Simulation summary

Calculations on an AbA-BcB-stacked parallel H-MoTe2 bilayer (P = 0.5 GPa along the layer normal, ABC notation starting at the bottom, uppercase for anion sites) with r2SCAN+rVV10 (remark: not checked against measurements) yield an electron transfer from the lower layer to the upper of 1.82 ×10¹² cm⁻².
Calculations on untwisted double-layer WSe2 with staggered AbA BcB stacking order (in-plane lattice strained -2% along both axes, site letters run upward, cations lowercase and anions uppercase) with r2SCAN+rVV10 (remark: not checked against measurements) yield an electron transfer from the lower layer to the upper of 1.17 ×10¹² cm⁻².
Calculations on untwisted double-layer WS2 with staggered AbA BcB stacking order (P = 2 GPa along the layer normal, ABC notation starting at the bottom, uppercase for anion sites) with r2SCAN+rVV10 (remark: not checked against measurements) yield an electron transfer from the lower layer to the upper of 2.77 ×10¹² cm⁻².